POCl3 [Pmn21], at 1.5 GPa / rev-vdW-DF2 / calculated energy band gap 4.31 eV
BaSrPdAg3Ga4 [I212121] / N12 / calculated energy band gap 0.00 eV
NaCuIn2Se4 [I-42m], on the lattice of AgCuIn2Se4 / HSE06 / calculated energy band gap 1.16 eV
Y3AgPd2Si2Ge [Amm2, no. 38], uniaxially strained by +2% along [100] / PBEsol / calculated energy band gap 0.00 eV
Hf4MgC2As [P-6m2, no. 187] / PBEsol / calculated energy band gap 0.00 eV
MgAl2GeO6 [R3, no. 146], at the lattice parameters of MgAl2SnO6 / r²SCANh / calculated energy band gap 5.53 eV
RuC [Immm, no. 71], at the lattice parameters of RuB / r2SCAN / calculated energy band gap 0.00 eV
NbW2S6 [Cm, no. 8] / rVV10 / calculated energy band gap 0.00 eV
PtCu3 [Pm-3m] / WC / calculated energy band gap 0.00 eV; vs experiment: band gap = 0 eV (ordered L1_2, metallic, no gap)
CoPd3 [P4/nmm, no. 129], at the lattice parameters of CoNi3 / MS0 / calculated energy band gap 0.00 eV
CuCo5 [Cmmm, no. 65], under biaxial strain of +2.25% in the (100) plane, other dimensions fixed / HSE06 / calculated energy band gap 0.00 eV
Ba2Ga3Ge [Imm2, no. 44] / LDA / calculated energy band gap 0.00 eV
GeS [Pmma, no. 51] / mBEEF / calculated energy band gap 0.25 eV; vs experiment: GeS (Pnma): band gap = 1.8 eV (300 K)
LiTaO3 [R-3c] / WC / calculated energy band gap 3.25 eV; vs experiment: LiTaO3 (R3c): band gap = 4.6 eV
Sc2CrNi9 [P4/mmm], +0.5% uniaxial strain along [001] / BEEF-vdW / calculated energy band gap 0.00 eV
YScInN3 [Imm2, no. 44], uniaxially strained by +0.75% along [001] / PBEsol / calculated energy band gap 1.09 eV
Ag3Al5 [Cm] / r2SCAN / calculated energy band gap 0.00 eV
Zr4TiTaN6 [Amm2] / r2SCAN / calculated energy band gap 0.00 eV
LaSc2Si4 [Immm, no. 71], -1% isotropic strain within the (001) plane / SG4 / calculated energy band gap 0.00 eV
MnMo7 [P4/mmm, no. 123], -0.8% isotropic strain within the (100) plane / v2-sregTM / calculated energy band gap 0.00 eV
AgBC4N4 [P-43m, no. 215], uniaxially strained by -1.6% along [001] / HSE06 / calculated energy band gap 6.03 eV
BaCaCdSb2 [Cmc21, no. 36], uniaxially strained by +1% along [100] / HSE06 / calculated energy band gap 0.71 eV
Hg6S2SeTe3 [P3m1, no. 156] / PBE0 (remark: doubtful: the run may have ended in a false, metastable or unconverged electronic or spin state) / calculated energy band gap 0.59 eV
MnCo2Tl3 [P4/mmm, no. 123] / HSE06 / calculated energy band gap 0.00 eV